First-principles data

Compound	Space group	Case	Method	Remark	Result
RbHgPuSe3	Cmcm	-	r2SCAN+rVV10	-	Hg quadrupolar coupling constant CQ (absolute value) 183 MHz; highest NQR transition frequency for Hg 93.0 MHz
rhombohedral Rb2CoTe3O12	R-3m	-	r2SCAN meta-GGA	-	Rb 4p PDOS per atom integrated over occupied states 6.0; occupied Rb 4p band center relative to the valence band maximum -8.88 eV; Co 3d PDOS per atom integrated over occupied states 6.9; occupied Co 3d band center relative to the valence band maximum -2.90 eV; Te 5s PDOS per atom integrated over occupied states 0.7; occupied Te 5s band center relative to the valence band maximum -10.47 eV
orthorhombic CrFe5Al6	Cmmm	-	r2SCAN + spin-orbit coupling	-	orbital magnetic moment of chromium with spins along the a axis -0.004 Bohr magnetons; orbital moment μL of Cr for b-axis magnetisation -0.004 Bohr magnetons
KDyS2 (0001)/Bi2O2S (021) interface	-	-	r2SCAN+rVV10 with HSE06 band edges	4f levels left out; this method missed its lab check	conduction band offset Ec(KDyS2) − Ec(Bi2O2S) 2.69 eV
monoclinic PtAuSbO6	C2/c	-	r2SCAN meta-GGA	-	ΔEf -0.74 eV atom⁻¹
rhombohedral TlBiS2	R-3m	bismuth monovacancy	HSE06 hybrid DFT	-	transition level (3−/+) above Ev 0.20 eV; transition level (3−/+) below Ec 0.64 eV
rhombohedral Ta7Fe6	R-3m	-	r2SCAN + spin-orbit coupling	-	magnetic anisotropy energy density 0.82 MJ/m³; magnetocrystalline energy 0.17 meV per magnetic atom
BaSr3Ir	Cmc21	-	r2SCAN+rVV10	-	Vzz(Ba) 3.30 ×10²¹ V/m²; EFG asymmetry parameter η at the Ba site 0.23; Ba quadrupolar coupling constant CQ (absolute value) 18.9 MHz; highest NQR transition frequency for Ba 9.51 MHz; Vzz(Ir) 12.1 ×10²¹ V/m²; EFG asymmetry parameter η at the Ir site 0.20
Cu2Ga2Te3S	C2	-	GW (G0W0 from r2SCAN)	-	calculated VBM–CBM gap 1.48 eV
Ir2ZnGe	P4/mmm	193Ir Mössbauer spectrum	r2SCAN meta-GGA	-	Mössbauer quadrupole splitting of iridium -1.83 mm/s; Vzz(Ir) -11.8 ×10²¹ V/m²; EFG asymmetry parameter η at the Ir site 0.13
tetragonal Hf2MnAu	P4/mmm	-	r2SCAN meta-GGA	-	Vzz(Au) -18.3 ×10²¹ V/m²; EFG asymmetry parameter η at the Au site 0.00; Au quadrupolar coupling constant CQ (absolute value) 242 MHz; highest NQR transition frequency for Au 121 MHz
pyrochlore Tm2Ti2O7	-	titanium self-interstitial, under the most favorable growth conditions for the defect	r2SCAN with HSE06 band edges	-	formation energy at the VBM for charge state +1 1.34 eV
hexagonal HoIr3B2	P6/mmm	iridium-193 Mössbauer spectra	r2SCAN meta-GGA	-	Mössbauer quadrupole splitting of iridium 2.67 mm/s; Vzz(Ir) 16.7 ×10²¹ V/m²; EFG asymmetry parameter η at the Ir site 0.48
a-Sb46Se54	-	-	r2SCAN+rVV10	a learned potential made the glass; the Young's modulus and mean coordination missed their lab checks	average distance between bonded atoms 2.670 Å
orthorhombic CaF2	Pnma	fluorine self-interstitial, under the most favorable growth conditions for the defect	r2SCAN with HSE06 band edges	-	formation energy (EF = Eg/2) 0.00 eV
tetragonal SrAuIn5	P4/mmm	gold-197 Mössbauer spectra	r2SCAN meta-GGA	-	Mössbauer quadrupole splitting of gold 0.18 mm/s; Vzz(Au) 1.70 ×10²¹ V/m²; EFG asymmetry parameter η at the Au site 0.00
trigonal ZnS	P3m1	electron carriers	HSE06 + spin-orbit coupling	-	Seebeck coefficient S at T = 900 K and doping concentration 1e+18 cm⁻³ -431 uV/K; Seebeck coefficient S at T = 900 K and doping concentration 1e+19 cm⁻³ -238 uV/K; Seebeck coefficient S at T = 900 K and doping concentration 1e+20 cm⁻³ -88 uV/K
monoclinic CoFeSe4	P21/c	-	r2SCAN + spin-orbit coupling	-	orbital magnetic moment of cobalt with spins along [1 0 0.81] 0.058 Bohr magnetons; orbital magnetic moment of iron with spins along [1 0 0.81] 0.016 Bohr magnetons; orbital moment μL of Fe for b-axis magnetisation 0.020 Bohr magnetons
orthorhombic Sc2S3	Fddd	manganese substitutional on scandium, Wyckoff position 16g (0.12, 0.12, 0.04), chemical potential limit giving the lowest defect formation energy	r2SCAN with HSE06 band edges	-	formation energy at the VBM for charge state +1 -0.21 eV; formation energy at the VBM for charge state 0 0.49 eV
BiOF (001)/NaAlF4 (010) interface	-	-	r2SCAN+rVV10 with HSE06 band edges	this method missed its lab check	conduction band offset Ec(BiOF) − Ec(NaAlF4) -2.92 eV
tetragonal CoRu4Ga5	P4/mmm	-	r2SCAN + spin-orbit coupling	-	magnetic anisotropy energy density 0.079 MJ/m³; magnetocrystalline energy 0.065 meV per magnetic atom
orthorhombic Ca2RhPtSn4	Amm2	-	r2SCAN meta-GGA	-	Vzz(Pt) -6.21 ×10²¹ V/m²; EFG asymmetry parameter η at the Pt site 0.66
ZrTi2O6	Cm	-	r2SCAN meta-GGA	-	effective mass of the electron polaron 7.1 m_0
monoclinic CsZnFe2Cl8	C2/m	-	HSE06 hybrid DFT	-	magnitude of the largest Fe magnetic moment within atomic spheres 4.06 Bohr magnetons; magnitude of the largest Cl magnetic moment within atomic spheres 0.19 Bohr magnetons
orthorhombic As2O5	-	tungsten substitutional on arsenic, Wyckoff 4a, (x, y, z) = (0.12, 0.65, 0.9), μi fixed by the compound's decomposition products	r2SCAN with HSE06 band edges	further charges may be stable	formation energy (EF = Eg/2) -0.02 eV
tetragonal TiV2Ni9	P4/mmm	-	r2SCAN + spin-orbit coupling	-	magnetic anisotropy energy density -0.084 MJ/m³; magnetocrystalline energy -0.035 meV per magnetic atom
rhombohedral Rb2LiHg3F12	R-3	-	r2SCAN meta-GGA	-	local magnetic moment on Hg 0.33 Bohr magnetons
trigonal RhCu2	P-3m1	-	r2SCAN + spin-orbit coupling	-	local orbital moment on Rh for spin quantisation along the c axis 0.010 Bohr magnetons; orbital magnetic moment of rhodium with spins along the a axis 0.048 Bohr magnetons
orthorhombic LiH2PO4	Pna21	temperature: 300 K	r2SCAN meta-GGA	-	κ_lat (a axis) 2.9 W/(m K); κph ∥ b 3.6 W/(m K); κ_lat (c axis) 3.5 W/(m K)
KB21H18	C2	holes	r2SCAN + spin-orbit coupling	The holes are so heavy that they may hop rather than move in bands, which the calculation assumes	maximum power factor per unit relaxation time (PF/τ) at 300 K 3.0 ×10¹⁰ W/(m K² s); maximum power factor per unit relaxation time (PF/τ) at 600 K 3.4 ×10¹⁰ W/(m K² s); maximum power factor per unit relaxation time (PF/τ) at 900 K 3.5 ×10¹⁰ W/(m K² s)
Mn2Os(CN)6	P-31m	at 300 K	r2SCAN meta-GGA	-	percent of heat-carrying phonon scattering due to four-phonon processes 13; Wigner coherence term as a percentage of total κL 7
orthorhombic Sr3CoTaO7	Aea2	-	r2SCAN+U	-	calculated Eg (with SOC) 1.43 eV